First-principles data

* ZnInGaO4 (indium gallium zinc oxide) [R3m], B_i, ordered structure, charge state +3, phonon-carrier scattering neglected, directionally averaged: HSE06 (partly with r2SCAN force constants) + T-matrix and Boltzmann transport (remark: the same calculation in r2SCAN missed its lab check on dopants that give free carriers; the defect's scattering is probably a little low; the real, disordered material conducts heat much less well) κL at 300 K with 1 × 10¹⁷ defects/cm³ 24.6 W/(m K), lattice thermal conductivity at 300 K for a defect concentration of 1 × 10¹⁸ cm⁻³ 24.3 W/(m K), κL at 300 K with 1 × 10¹⁹ defects/cm³ 21.9 W/(m K), lattice thermal conductivity (LTC) with 1 × 10^20 defects/cm^3 at T = 300 K 14.3 W/(m K)